| crystal | space group | functional | ⟨dNN⟩ (K site, 4-fold coordination) [Å] |
|---|---|---|---|
| monoclinic potassium tantalum niobium oxide (K6TaNbO16) | C2 | PBE | 2.751 |